Calculated properties

* a-La–Ti–O (19.8 at.% La, 16.8 at.% Ti and 63.4 at.% O): r²SCAN (remark: a learned potential made the glass) zero-frequency dielectric constant 24.0
* a-Si–Ge–Al–La–O (16.9 at.% Si, 10.7 at.% Ge, 4.8 at.% Al, 2.1 at.% La and 65.5 at.% O): r2SCAN+rVV10 (remark: a learned potential made the glass) mass per unit volume 3.165 g/cm³, Young's modulus (Y) 62.9 GPa, mean coordination of the cations 4.22, mean bond length ⟨d⟩ 1.781 angstrom, ΔEf -2.64 eV/atom
* a-B–Al–Y–O (18 at.% B, 12.8 at.% Al, 9.2 at.% Y and 60 at.% O): r²SCAN (remark: a learned potential made the glass) zero-frequency dielectric constant 8.26
* a-La–Hf–Sc–O–N (25.2 at.% La, 9.7 at.% Hf, 7.1 at.% Sc, 38.3 at.% O and 19.7 at.% N): r2SCAN+rVV10 (remark: a learned potential made the glass) mass per unit volume 6.615 g/cm³, Young's modulus (Y) 90.8 GPa, mean coordination of the cations 5.71, mean bond length ⟨d⟩ 2.343 angstrom, ΔEf -2.95 eV/atom
* amorphous Al38Ti37Hf19Zr6 oxide: r2SCAN+rVV10 (remark: a learned potential made the glass) mass per unit volume 5.014 g/cm³, Young's modulus (Y) 139 GPa, mean coordination of the cations 5.49, mean bond length ⟨d⟩ 1.956 angstrom, ΔEf -3.38 eV/atom
* a-SbSeS (atomic ratio Sb:Se:S = 6:73:21): r²SCAN (remark: a learned potential made the glass) zero-frequency dielectric constant 8.27
* a-In–Sn–Si–O (12.8 at.% In, 12.1 at.% Sn, 10.6 at.% Si and 64.5 at.% O): r2SCAN+rVV10 (remark: a learned potential made the glass) mass per unit volume 5.353 g/cm³, Young's modulus (Y) 97.4 GPa, mean coordination of the cations 5.20, mean bond length ⟨d⟩ 1.998 angstrom, ΔEf -2.12 eV/atom
* a-GeSbS (atomic ratio Ge:Sb:S = 27:40:33): r2SCAN+rVV10 (remark: a learned potential made the glass) mass per unit volume 4.782 g/cm³, Young's modulus (Y) 34.2 GPa, CN_avg 2.98, mean bond length ⟨d⟩ 2.572 angstrom, ΔEf -0.0493 eV/atom
* a-GeTeSe (atomic ratio Ge:Te:Se = 34:36:30): r2SCAN with HSE06's shift (remark: a learned potential made the glass; this method failed a lab check: Tauc gap, between like materials) calculated Tauc band gap 0.824 eV
* amorphous Sn58Al31Ga11 oxide: r2SCAN with HSE06's shift (remark: a learned potential made the glass) calculated Tauc band gap 2.96 eV, RI at 633 nm 1.937
* amorphous W13Te87 oxide: r²SCAN (remark: a learned potential made the glass) zero-frequency dielectric constant 28.5
* a-Sn–Ga–Zn–Al–O (15.1 at.% Sn, 8.5 at.% Ga, 8.5 at.% Zn, 6.6 at.% Al and 61.3 at.% O): r²SCAN (remark: a learned potential made the glass) zero-frequency dielectric constant 12.6
* a-AsSeS (atomic ratio As:Se:S = 8:87:5): r²SCAN (remark: a learned potential made the glass) zero-frequency dielectric constant 7.88
* amorphous Si42Hf32Ge26 oxide: r²SCAN (remark: a learned potential made the glass) zero-frequency dielectric constant 7.03
* a-Si–Al–P–O (21.8 at.% Si, 8.5 at.% Al, 3.8 at.% P and 65.9 at.% O): r2SCAN+rVV10 (remark: a learned potential made the glass) mass per unit volume 2.312 g/cm³, Young's modulus (Y) 71.3 GPa, mean coordination of the cations 4.02, mean bond length ⟨d⟩ 1.641 angstrom, ΔEf -2.94 eV/atom
* a-Ge–Ti–Te–O (9.3 at.% Ge, 7.3 at.% Ti, 16.7 at.% Te and 66.7 at.% O): r2SCAN+rVV10 (remark: a learned potential made the glass) mass per unit volume 4.837 g/cm³, Young's modulus (Y) 57.7 GPa, mean coordination of the cations 4.36, mean bond length ⟨d⟩ 1.893 angstrom, ΔEf -1.74 eV/atom
* a-GeSbSe (atomic ratio Ge:Sb:Se = 37:29:34): r2SCAN with HSE06's shift (remark: a learned potential made the glass) RI at 1550 nm 4.460
* a-In–Ga–Zn–W–O (12.5 at.% In, 10.9 at.% Ga, 7.9 at.% Zn, 6.4 at.% W and 62.3 at.% O): r²SCAN (remark: a learned potential made the glass) zero-frequency dielectric constant 14.8
* amorphous Si26Te74: r2SCAN+rVV10 (remark: a learned potential made the glass) mass per unit volume 4.705 g/cm³, Young's modulus (Y) 17.8 GPa, CN_avg 2.55, ΔEf 0.0378 eV/atom
* ZrNiCuSi metallic glass (atomic ratio Zr:Ni:Cu:Si = 54:21:17:8): r²SCAN (remark: a learned potential made the glass) mass per unit volume 7.003 g/cm³, CN_avg 12.1, mean bond length ⟨d⟩ 2.926 angstrom, ΔEf -0.270 eV/atom
* amorphous Hf56Nb44 oxide: r2SCAN+rVV10 (remark: a learned potential made the glass) mass per unit volume 6.867 g/cm³, Young's modulus (Y) 101 GPa, mean coordination of the cations 5.99, mean bond length ⟨d⟩ 2.051 angstrom, ΔEf -3.30 eV/atom
* amorphous Fe79B16Zr5: r²SCAN (remark: a learned potential made the glass) mass per unit volume 7.362 g/cm³, mean bond length ⟨d⟩ 2.520 angstrom, ΔEf 0.0304 eV/atom
* amorphous Hf39Al32Ta29 oxide: r²SCAN (remark: a learned potential made the glass) zero-frequency dielectric constant 16.7
* a-Hf–Ta–O (30.6 at.% Hf, 2.3 at.% Ta and 67.1 at.% O): r2SCAN with HSE06's shift (remark: a learned potential made the glass) calculated Tauc band gap 5.27 eV, RI at 633 nm 2.102